First-principles data

crystal & symmetry & system & theory & remark & result \\
\hline
TaTi3Si2Ge2 & Pmm2 & neutral Si vacancy (site 2 of 2), 32-atom cell, from the pure elements & vdW-DF2 & doubtful: it includes the strain energy of another functional's geometry & formation energy E$_{f}$ 0.85 eV \\
(100) CdHg$_{2}$Zn$_{2}$Se$_{5}$ surface & Imm2 & 8.3 Å thick layer & HISS & - & CBM depth below vacuum 4.18 eV \\
MoPd$_{12}$Sn$_{3}$ & P4/mmm & antimony incorporated on the tin sublattice (site 1 of 2), 1 in every 6 substituted & DFT-PBEsol & - & D(E) averaged from about 0.4 eV below to about 0.4 eV above E$_{F}$ 0.572 states/eV per atom; spin polarization ratio near the Fermi energy 11.11 %; cell spin magnetic moment 1.834 Bohr magnetons; maximum local spin moment 0.656 Bohr magnetons \\
WSTe & F$\bar{4}$3m & arsenic incorporated on the sulfur sublattice, 1 in every 16 substituted & DFT (LDA) & doubtful: it includes the strain energy of another functional's geometry & energy of substitution 1.76 eV \\